hexafluorobutadiene adsorbed on bare α-quartz SiO2(0001), closed by siloxane bridges, coverage 0.70 per nm², intact
functional: RPBE-D3//r2SCAN+rVV10
remark: not checked against measurements
adsorbate binding energy E_b (more negative = stronger binding): -0.28 eV